r2SCAN gives Ag$_{2}$Pt$_{3}$O$_{8}$ (C2/m) an incompressibility of 111 GPa.
r2SCAN predicts that La$_{2}$Au$_{4}$ZnBi (P$\bar{3}$m1) has an incompressibility of 80 GPa.
r2SCAN gives La2AuIn8 (P4/mmm) an incompressibility of 58 GPa.
r2SCAN predicts that Au2Al2Bi (I4/mmm) has an incompressibility of 98 GPa.
r2SCAN+rVV10 predicts that Ba$_{11}$Sb$_{10}$ (Immm) has an incompressibility of 32 GPa.
r2SCAN+U gives Ca3Co2O7 (Cmc21) an incompressibility of 150 GPa.
r2SCAN gives SrPdIn$_{3}$ (I4mm) an incompressibility of 57 GPa.
r2SCAN+U predicts that BaNiO2 (Cmcm) has an incompressibility of 85 GPa.